DFT results

According to HSE06, the (5 1 0) face of monoclinic ordered GeTe0.2Se0.8 (space group C2/m) (outermost layer Ge5TeSe4, subsurface Ge5TeSe4, from the bulk band edges) has an ionization energy of 4.39 eV.
At the HSE06 level, the (010) surface of LiBH4·H2O (space group P21/c) (ending in 2 H over O, from the bulk band edges) shows an ionization energy of 8.17 eV.
According to r2SCAN, the (1 0 0) face of tetragonal SrCuSeF (space group P4/nmm) (outermost layer SrCuSeF, subsurface SrCuSeF, from the bulk band edges) has an ionization energy of 3.54 eV.
According to HSE06, the (1 0 -1) face of M'-LuTaO4 (space group P2/c) (outermost layer O, subsurface LuTaO2, from the bulk band edges) has an ionization energy of 8.26 eV.
At the HSE06 level, the (01-11) face of trigonal Bi2Mg4O9 (space group P-3c1) (outermost layer O, subsurface Mg and O, from the bulk band edges) shows an ionization energy of 7.16 eV.
According to r2SCAN, the (1 1 0) face of monoclinic Sr3CuIrO6 (space group C2/c) (outermost layer Cu, subsurface O, from the bulk band edges) has an ionization energy of 3.79 eV.
At the r²SCAN+rVV10 level, the (2 1 0) face of cubic ordered Cd0.875Zn0.125Te (space group F-43m) (outermost layer a half layer of Cd, subsurface Te, from the bulk band edges) shows an ionization energy of 5.59 eV.
At the HSE06 level, the (0 0 1) face of iridarsenite (IrAs2) (outermost layer As, subsurface As and Ir, from the bulk band edges) shows an ionization energy of 5.41 eV.
At the r2SCAN level, the (1 0 0) face of orthorhombic InGa2N3 (space group Cmc21) (outermost layer N, subsurface Ga, from the bulk band edges) shows an ionization energy of 6.24 eV.
At the HSE06 level, the (1 0 0) face of triclinic C14H30CoN2O16 (space group P-1) (outermost layer O, subsurface O and CH4O, from the bulk band edges) shows an ionization energy of 6.81 eV.
According to HSE06, the (1 0 -1) face of monoclinic CuMn(PO4)2 (space group P21/m) (outermost layer 2 O, subsurface O, from the bulk band edges) has an ionization energy of 8.87 eV.
According to HSE06, the (0 0 1) face of monoclinic ZnH2Se2O8 (space group P21/c) (outermost layer O, subsurface H, O (out of SeO), Se (out of SeO), O and O, from the bulk band edges) has an ionization energy of 9.54 eV.
At the r²SCAN+U level, the (1 0 0) face of murdochite-type Mg6MnO8 (outermost layer Mg2MnO4, subsurface O, from the bulk band edges) shows an ionization energy of 6.20 eV.
At the HSE06 level, the (0 0 1) face of orthorhombic Cs2AgCl3 (space group Pnma) (outermost layer Cs, subsurface Cl, from the bulk band edges) shows an ionization energy of 5.30 eV.
According to r2SCAN, the (1 0 0) face of tetragonal RbNdTa2O7 (space group P4/mmm) (outermost layer RbNdO2, subsurface Ta2O5, from the bulk band edges) (remark: 4f levels left out) has an ionization energy of 4.67 eV.
According to HSE06, the (1 0 1) face of chalcopyrite AgGaSe2 (outermost layer Se, subsurface Ga, from the bulk band edges) has an ionization energy of 6.08 eV.
According to HSE06, the (1 1 1) face of tetragonal BeP2 (space group P41212) (outermost layer BeP2, subsurface 3 P, from the bulk band edges) has an ionization energy of 6.17 eV.
According to HSE06, the (10-10) face of layered hexagonal MgMoN2 (outermost layer Mo (out of MoN2), subsurface 2 N (out of MoN2) and 2 Mg, from the bulk band edges) has an ionization energy of 3.07 eV.
At the HSE06 level, the (1 0 0) face of cubic LiEu2(CN2)Br3 (space group Fd-3m) (outermost layer a half layer of Br, subsurface Br, from the bulk band edges) shows an ionization energy of 5.09 eV.
At the r²SCAN+rVV10 level, the (2 0 -1) face of monoclinic ordered SiSe1.5S0.5 (space group Cm) (outermost layer Se, subsurface Se and 2 Si, from the bulk band edges) shows an ionization energy of 5.84 eV.
At the HSE06 level, the (1 0 0) face of tetragonal MnGa2S4 (space group I-4) (outermost layer a half layer of S, subsurface a half layer of S and MnGa2, from the bulk band edges) shows an ionization energy of 7.66 eV.
At the r²SCAN+U level, the (001) surface of CoP2O6 (space group C2/c) (ending in 2 O over O and P, from the bulk band edges) shows an ionization energy of 8.82 eV.
According to r2SCAN, the (1 0 0) face of orthorhombic Rb2BeF4 (space group Pnma) (outermost layer Rb, subsurface F, from the bulk band edges) has an ionization energy of 7.24 eV.
At the r2SCAN level, the (1 2 1) face of orthorhombic ZnInCrS4 (space group Imma) (outermost layer a half layer of S, subsurface a half layer of Cr, a half layer of S and S, from the bulk band edges) shows an ionization energy of 6.44 eV.